Calculated properties

[rMS-RPBEl] C15 Cr2Ta: density of states within about 0.4 eV of the Fermi level = 0.990 states/eV per atom
[vdW-DF3-opt2] ScOI [C2/m, No. 12], atomically thin sheet, layer count 2: electron affinity = 3.95 eV
[r2SCAN] Mo2Ti2C3 [R-3m, No. 166], neutral V_{C} center (next to 3 Mo and 3 Ti), calculated in a cell of 28 atoms: density of states within about 0.4 eV of the Fermi level = 0.390 states/eV per atom
[PBEsol] Sn2AsTe [R-3m, No. 166] (remark: without LO-TO splitting): top optical phonon = 136 cm⁻¹